Crystal & Space group & Functional & Average DOS within approximately ±0.2 eV of the Fermi level [states/eV per atom] & Polycrystalline shear modulus in the Voigt-Reuss-Hill approximation [GPa] & E$_{Hill}$ [GPa] & Elastic constant C$_{11}$ [GPa] & Elastic constant C$_{12}$ [GPa] & Elastic constant C$_{13}$ [GPa] \\
\hline
Mg$_2$Sc$_2$Au & I4/mmm, tetragonal & DFT (LDA) & 1.003 & 35.56 & 91.27 & 108.3 & 53.78 & 58.79 \\